## Zr4C3N (R-3m)
r²SCAN+rVV10 results
formation energy: -1.32 eV/atom

## ZrCuSn (Pnma), (010) facet
DFT (r2SCAN) results
surface energy: 1.54 J/m2

## K3BiTe3 (P213), (201) surface
r²SCAN+rVV10 results
surface energy: 0.35 J/m2

## HfCu2 (I4/mmm), (103) facet
DFT (r2SCAN) results
surface energy: 2.03 J/m2